Simulation summary

Formula; Symmetry; System; Functional; Result
trigonal BaO₆OsSb; P312; -; HSE12s; calculated band gap 2.2 eV
PbHfSiO5; C2/c; -1.5% biaxial strain in the (100) plane; LDA; calculated smallest direct gap 3.559 eV
Ge2W; I4/mmm; -; GGA-PBEsol; calculated band gap 0.0 eV
cubic Co₄NiTa; F4̄3m; cell parameters taken from TaIrCo₄; optB88-vdW; "density of states within about 0.2 eV of the Fermi level 1.825 states/eV per atom; spin polarisation near the Fermi level -66.76 %; largest spin moment on one atom 1.059 μB"
tetragonal Mn₂NbV₃; P4/mmm; -; LDA; volume 12 Å³/atom
orthorhombic AgLiP₂Sr₂; Amm2; -; GW (G₀W₀@r²SCAN); calculated band gap 1.3 eV
tetragonal AlCd₈; I4/mmm; -; GGA-PBEsol; "density 8.309 g/cm³; mean distance to the nearest neighbour 3.053 Å; lattice constant a 9.244 Å; lattice constant c 4.333 Å; mean distance from the Cd site to its 12 nearest neighbours 3.078 Å"
trigonal F₆NiPb₂; P3̄m1; cell parameters taken from Ba₂NiF₆; HSE06; calculated band gap 5.2 eV